## cubic ZrO2 (space group Fm-3m)
WC results
energy relative to the P21/c phase: 36.03 meV per atom

## cubic HfO2 (space group Fm-3m)
r2SCAN meta-GGA results
remark: doubtful: it includes the strain energy of another functional's geometry
energy relative to the P21/c phase: 76.02 meV per atom

## HMnO2 (space group Pnma), started as Pmc21
MACE-MPA-0 (machine-learned potential) results
remark: not the ground state
energy relative to the P21/c phase: -1.54 meV per atom

## orthorhombic molybdenum trioxide
r2SCAN meta-GGA results
remark: doubtful: it includes the strain energy of another functional's geometry
energy relative to the P21/c phase: 27.72 meV per atom